- silica [No. 5], N_O (site 5 of 5), x_N = 12.5%: DFT-PBE calculated widest gap in the density of states around E_F 4.290 eV, calculated energy of the lowest unoccupied state relative to the highest occupied state 0.597 eV [measured: undoped SiO2 (quartz, P3121): band gap = 9.0 eV (approximate)]